First-principles data

compound	space group	theory	field gradient Vzz (As) [×10²¹ V/m²]	field gradient's asymmetry (As)	quadrupole coupling size (As) [MHz]	highest NQR line (As) [MHz]
CsFe2As2	I4/mmm	r²SCAN	3.63	0.54	27.3	14.3